Calculated properties

When Ga3S4 (Pnnm) is calculated with r2SCAN+rVV10, the magnetic moment is 0.00 μB per atom.

When IrIn₂O₅ (P2/m) is calculated with r2SCAN, the magnetic moment is 0.04 μB per atom.

We ran r2SCAN on Y₃O₄ (C2/c) and found that its magnetic moment is 0.00 μB per atom.

When CoMg₂Se₃ (Imm2) is calculated with r2SCAN+rVV10, the magnetic moment is 0.00 μB per atom.